We ran optB88-vdW on Mo2NbSe6Te2V in Imm2 (remark: doubtful: it includes the strain energy of another functional's geometry) and found that its ΔH_mix relative to NbMoSe3Te (Imm2) and VMoSe3Te (Imm2) is -0.919 meV per atom.